DSH gives K2O4U (I4/mmm, tetragonal) a calculated lowest direct band-gap energy E_dir of 6.273 eV.
HSE12s predicts that LiNa3Se4 (Amm2, orthorhombic) has a calculated lowest direct band-gap energy E_dir of 2.410 eV.